DFT results

GaLiO₆Si₂ clinopyroxene (space group C2/c) | HSEsol | calculated largest spacing between adjacent energy levels near the Fermi level 6.379 eV | calculated gap between the highest occupied and lowest unoccupied levels 6.379 eV
Cd₄STe₃ (space group Pmm2), substitutional Al impurity at the Cd site (next to 4 Te), sublattice concentration 1/16 | r2SCAN | calculated largest spacing between adjacent energy levels near the Fermi level 1.041 eV | calculated gap between the highest occupied and lowest unoccupied levels 0.000 eV
Br₄F₂OsRb₂ (space group C2/m), substitutional vanadium impurity at the Os site, sublattice concentration 1/4 | PBEsol | calculated largest spacing between adjacent energy levels near the Fermi level 0.282 eV | calculated gap between the highest occupied and lowest unoccupied levels 0.039 eV
Hf2Sn2Ge4SO15 (space group Cm), middle pair | r2SCAN | calculated largest spacing between adjacent energy levels near the Fermi level 1.181 eV | calculated gap between the highest occupied and lowest unoccupied levels 1.181 eV